According to LAK on r2SCAN geometries, an O atom (bonded to 1 In, 1 Ga and 1 Zn; 2.77 Å from the defect) at an O vacancy holding one H (charge +1; as H on metal; the missing O was bonded to 1 Ga and 2 Zn; nearest metals Ga at 1.7 Å, Zn at 2.2 Å, Zn at 2.3 Å, Ga at 3.2 Å and Ga at 3.4 Å) in amorphous-phase InGaZnO₄ (remark: such values missed their lab check; a learned potential made the glass) has a quadrupole coupling C_Q of ¹⁷O of 4.77 MHz.
At the transition-state theory on optB88-vdW//r2SCAN+rVV10 level, the reaction MoO2Cl2 → MoO2Cl2* (in which the surface's O-Si bond parts) at a full inhibitor layer of aniline (bound by aniline → C6H6N* + H*; 1.4 per nm²), less one molecule per cell, on amorphous SiO₂ dried to 1.4 free OH per nm², with strained Si atoms exposed (1.45 nm² supercell, gas pressure 10 Pa) (remark: not checked against measurements; an unconfirmed saddle; one patch of a glass that a learned potential made; the slab has a lower form; with estimated vibrations) shows a Arrhenius activation energy of the reaction from the adsorbed state (400 °C) of 0.38 eV, a log10 of the rate constant of the reaction from the adsorbed state in s⁻¹ (400 °C) of 10.4, a log10 of the reverse rate constant in s⁻¹ (400 °C) of 2.4 and a log10 of the forward rate per site in s⁻¹, ignoring the reverse reaction (400 °C) of 3.0.